DFT results

## clean (001) face of TiSi2 in the C54 structure, surface Si atom (bonded to Si and 4 Ti, and to Ti of the adsorbate; 0.1 Å below the adsorbate-free surface's top heavy atom; one of 2 alike) beside intact adsorbed TiBr4, adsorbed at a surface density of 0.64 × 10¹⁴ per cm²
RPBE ΔSCF on r2SCAN+rVV10 geometries results
remark: its lab check passed, but had no case like this; the thin slab distorts; the surface is metastable, as it has a lower form; partly dissociated, with a bond stretched by over 18%
Si 2p3/2 core-level binding energy relative to EF (calibrated against one experimental peak): 99.07 eV
Si 2p3/2 core-level shift with respect to the substrate line: -0.01 eV

## twin boundary on the (31-41) plane of WC-type TaN
PBEsol + Landauer transport results
remark: the same calculation in r2SCAN missed its lab check on pure metals' clean boundaries; sensitive to the cell, as the crystal has few channels
resistance-area product: 40.6 fΩ m²
electron reflection coefficient R (mean): 64.5 %
Landauer conductance per unit area: 0.01590 ×10¹⁵ S/m²

## silanol-terminated SiO2 (α-cristobalite, (101) face) with 4.9 single ≡Si–OH sites per nm², N atom (in C12H31GaN3; bonded to 2 C and Ga; accepting an H bond from O) of reacted Ga(NEt2)3 (turned into C12H31GaN3 (with H from the slab, on O)), adsorbed at a surface density of 0.61 × 10¹⁴ per cm²
PBEsol ΔSCF on r2SCAN+rVV10 geometries results
remark: its lab check passed, but had no case like this; other products may be lower
N 1s core-level binding energy (CLBE, from the surface's pre-adsorption vacuum level, aligned to one measured peak): 403.83 eV

## reaction of InClI2 with HI to form InI3 and HCl in the gas phase
transition-state theory with Eckart tunneling on ωB97M-V//ωB97X-D3(BJ) results
remark: this method missed its lab check on rates; overstated, as the saddle lies below the reactants
log10 of the per-collision reaction probability at 100 °C in the high-pressure limit: -3.5
log10 of the per-collision reaction probability at 200 °C in the high-pressure limit: -3.7
log10 of the per-collision reaction probability at 300 °C in the high-pressure limit: -3.7
log10 of the per-collision reaction probability at 400 °C in the high-pressure limit: -3.8

## GaP (gallium phosphide) (space group No. 216), phosphorus recoil atom, 144-atom simulation box at 0 K, individual trajectory at recoil energy 14.3 eV, 4 bonded Ga neighbours, impulse along [0.75 0.4 1] at 54° to the direction towards one of them, P atom 3.6 Å forward along the recoil axis and 1.3 Å off it
r2SCAN molecular dynamics results
time of maximum E_pot: 206.8 fs
recoil atom displacement at peak potential energy: 4.16 Å
minimum Ga–Ga distance reached in the cell: 2.20 Å
closest approach between any gallium atom and any phosphorus atom in the cell: 1.99 Å
minimum P–P distance reached in the cell: 1.80 Å

## Ir (space group Fm-3m), solute Mn on the (111) surface, unreconstructed, with the B step (close-packed, with a triangular microfacet), on the vicinal (332) surface with terraces 12.5 Å wide, one Mn per 8.1 Å of step, with Mn as an adatom on the terrace, in an hcp hollow
RPBE on rescaled PBEsol geometries results
local magnetic moment on Mn: 3.9 Bohr magnetons

## Al(hfac)I2 adsorbed on Al/Cu-terminated η2-CuAl(001) (axes b < c < a), hfac: hexafluoroacetylacetonate
r2SCAN+rVV10//rev-vdW-DF2 results
remark: the same calculation in rev-vdW-DF2 missed its lab check
Ead (negative = bound): -3.18 eV
formation energy with respect to solid Al and gas-phase HI, H2O, CH4, HF and H2: 3.49 eV

## β-Si3N4(0001) functionalized with NH2 at 6.0/nm² and NH at 6.0/nm², band of the antisymmetric N-H stretch of hydrogen-bonded NH2 bonded to Si (one mode per cell) at the reacting site after the step N-H* + Ru(EtCp)(dmpd) → N-Ru(EtCp)* + Hdmpd (dmpd = 2,4-dimethylpentadienyl), supercell cross-section 1.5 nm²
rev-vdW-DF2 results
remark: such values missed their lab check in r2SCAN+rVV10; the product may have lower forms
ω_harm: 3452 1/cm

## AlSb (F-43m) with 6.25% of the Al atoms replaced by Cd (1.1×10²¹ cm⁻³), periodically arranged neutral impurities, cell dimensions from r2SCAN+rVV10 for the undoped crystal, no spin-orbit interaction
LAK on r2SCAN geometries results
remark: not checked against measurements
valence band maximum relative to the Fermi level in the undoped crystal with the same hole density and a uniform neutralising background: 0.280 eV

## aqueous cleavage of the Ge-O bond of GeF3-OSi(OH)3 (a cluster model of a silicate of Ge) by water, alt. to lowest path found, associative mechanism, pure H₂O, 3 additional explicit H₂O
ωB97M-V/C-PCM//B3LYP-D4 results
remark: this method missed its lab check
overall free-energy barrier ΔG‡ (25 °C, largest climb from the reactants or any earlier minimum): 55.8 kJ mol⁻¹

## α-alumina (space group No. 167), complex formed by a substitutional hafnium impurity at the aluminum site and a substitutional lanthanum impurity at the aluminum site (HfAl–LaAl), charge 0, spin 1/2, about C3 symmetry, nucleus: O with 3 Al at 1.80 to 1.94 Å and 1 La at 2.16 Å, 4.05 Å from the atom with the most spin, mean of 3 alike
r2SCAN on HSE06 geometries results
remark: in a test radical the isotropic part was over 25% off the all-electron value
¹⁷O A_iso: -2.75 MHz
anisotropic part b of the ¹⁷O hyperfine interaction (A∥ = a_iso + 2b): -0.70 MHz

## ordered AlSb0.5As0.5 (space group No. 115), substitutional tin impurity at the antimony site (SnSb), ordered alloy
DD-RSH-CAM results
remark: this method missed its lab check on levels
full width at half maximum of the emission band at 300 K for electron capture at charge 0: 0.29 eV